DFT results

BLYP run on Cs2K2HgAs2 [R-3m], neutral K vacancy, 28-atom cell (remark: doubtful) finished: net spin moment of the cell = 0.248 μB, largest spin moment on one atom = 0.051 μB
OFR2 run on MgMnPd₁₄ [P4/mmm], neutral Pd-site vacancy (V_Pd) (site 4 of 5), 32 atoms per supercell finished: density of states within about 0.4 eV of the Fermi level = 1.235 states/eV per atom, spin polarisation near the Fermi level = 1.78 %, largest spin moment on one atom = 4.048 μB
HSE06+D3(BJ) run on USb₂O₆ [C2/m], nanosheet, 2 layers thick finished: calculated smallest direct gap = 3.123 eV, hole mass (harmonic mean over directions) = 1.369 m_e
HSE12 run on VMoTaO₆(101) surface [P4̄2₁m], slab thickness = 8.3 Å finished: calculated band gap = 1.24 eV
DFT-r2SCAN run on YGe3 [Cmcm] finished: volume = 20.7 Å³ per atom
DFT-HSE06 run on AuO(110) surface [I4₁/a], slab thickness = 7.2 Å finished: electron affinity = 6.12 eV
DFT-HSE06 run on In₂Al₂P₃As(112̄0) surface [P3m1], slab thickness = 4.0 Å finished: electron affinity = 3.41 eV
PBEsol+DMFT run on beta-HgS [F-43m], V substituting for Hg, 1 in 27 finished: largest lasting moment of a d shell in the paramagnet = 2.204 μB, largest instantaneous moment of a d shell = 2.497 μB
DFT-PBEsol run on LaCu₂(110) surface [I4₁/amd], slab thickness = 12.7 Å finished: work function = 3.22 eV
DFT-PBEsol run on Pt₆AuCu₅ [Immm] finished: lowest optical phonon at the zone centre (negative if imaginary) = 60.60 cm⁻¹
MS-B86bl run on In₃Ga₃PSb₅ [Cm], Pb dopant on an In site (Pb_In) (next to 1 P and 3 Sb), substituted fraction x = 1/9 (remark: doubtful: it includes the strain energy of another functional's geometry) finished: substitution energy = 0.85 eV
DFT-HSE06 run on ordered Ge₀.₄Si₀.₆C [Imm2], nanosheet, 2 layers thick finished: calculated band gap = 0.00 eV
DFT-HSE06 run on Y₂IrPdC [P4/mmm], Lu dopant on an Y site (Lu_Y), substituted fraction x = 1/12 finished: density of states within about 0.4 eV of the Fermi level = 0.337 states/eV per atom
TM run on Y₂ZnIn(110) surface [Fm3̄m], slab thickness = 10.3 Å finished: work function = 3.73 eV
vdW-DF-cx run on Ca₃Bi₂Sb(101̄0) surface [P6₃/mcm], slab thickness = 7.2 Å (remark: doubtful: it includes the strain energy of another functional's geometry) finished: surface energy = 0.77 J/m²
optPBE-vdW run on Co₂Ni₂Cu(101̄0) surface [P3̄m1], slab thickness = 8.5 Å finished: work function = 4.65 eV
rMS-RPBEl run on Sb2S2Te [R-3m], sheet, 1 layer finished: electron affinity = 4.58 eV
vdW-DF3-opt1 run on NbRu₅ [Cmmm] finished: density of states within about 0.2 eV of the Fermi level = 1.058 states/eV per atom
r2SCAN+D3(BJ) run on ZrSnSe₄ [P2/m] finished: lattice constant a = 6.169 Å, lattice constant b = 3.796 Å, lattice constant c = 6.685 Å, density = 5.580 g/cm³, mean distance to the nearest neighbour = 2.689 Å, β of the conventional cell = 91.88 °
r2SCAN+SOC run on TaAl₆(101) surface [I4/mmm], slab thickness = 8.4 Å finished: work function = 3.99 eV
DFT-HSE06 run on Sr₂Bi₂NiTe₂O₁₂ [R3̄] finished: volume = 12.9 Å³ per atom
DFT-PBEsol run on MgSc₂Mn(110) surface [P4/mmm], slab thickness = 6.7 Å finished: net moment = 0.47 μB per atom
DFT-PBEsol run on Sr2Ni3RuGe4 [C222] (remark: doubtful: it relaxed to a cell whose proportions differ from the given one's by over 8%) finished: bulk modulus = 84 GPa
DFT-PBEsol run on Hf₃Si₂ [P4/mbm], Ga dopant on a Hf site (Ga_Hf) (4-fold site), substituted fraction x = 1/18 finished: density of states within about 0.4 eV of the Fermi level = 0.571 states/eV per atom